Computed values

- YSi2 (yttrium disilicide) (P6/mmm), uniaxially strained by -0.8% along [0001]: MN12-SX computed VBM–CBM gap 0.0 eV [experiment: unstrained YSi2 (phase not stated): band gap = 0 eV (metallic, no gap)]